DFT results

HfZrSe4 (P-4m2) | DFT-PBE | average volume per atom 24.2 Å^3/atom
PbSiCSn (P3m1) | PET-MAD-S 1.6 (machine-learned potential) | ΔE_f 0.57 eV atom⁻¹